Task: estimate the r2SCAN+SOC result for conduction electrons in natisite-type Na$_2$TiGeO$_5$.
Answer: Seebeck coefficient at 300 K (doping 1e+18 per cm³) -738 μV/K, Seebeck coefficient at 300 K (doping 1e+19 per cm³) -540 μV/K, Seebeck coefficient at 300 K (doping 1e+20 per cm³) -344 μV/K and Seebeck coefficient at 300 K (doping 1e+21 per cm³) -160 μV/K

Q: What does r²SCAN give for RbPt$_2$S$_3$ in R$\bar{3}$m, #166 (T/K = 300)?
A: The lattice thermal conductivity within one 100 nm grain (a) is 2.7 W/(m K), the lattice thermal conductivity within one 100 nm grain (b) is 2.7 W/(m K) and the lattice thermal conductivity within one 100 nm grain (c) is 0.41 W/(m K).

Task: estimate the r2SCAN+rVV10 result for Ba$_3$UVS$_6$ in R$\bar{3}$c, #167 (T/K = 300).
Answer: frequency below which heat is carried in 100 nm grains (50%) 47 cm-1 and frequency below which heat is carried in 100 nm grains (90%) 117 cm-1

Q: What does r²SCAN give for K2Zn2Be2Si3O11 in Imma?
A: The energy above hull is 0.0 meV/atom, the cohesive energy is 5.52 eV/atom and the density is 3.32 g/cm³.

Task: estimate the r²SCAN result for PrVO4 in I41/amd.
Answer: rms displacement along one axis at 0 K (Pr) 0.032 Å, rms displacement along one axis at 0 K (V) 0.037 Å and rms displacement along one axis at 0 K (O) 0.062 Å

Task: estimate the HSE result for NaLiSe in Pnma.
Answer: electronic permittivity 4.16, refractive index 2.04, birefringence 0.013, reflectance below the gap 0.117 and electronic polarisability 7.16 Å³ per formula unit

Q: What does r²SCAN give for Na$_2$MnCr$_2$Se$_6$ in C2/m, #12 (T/K = 600)?
A: The frequency below which heat is carried in 100 nm grains (50%) is 69 cm-1 and the frequency below which heat is carried in 100 nm grains (90%) is 149 cm-1.

Q: What does r2SCAN+rVV10 give for 3R-NbSe2 in R3m?
A: The net moment is 0.30 μB per atom.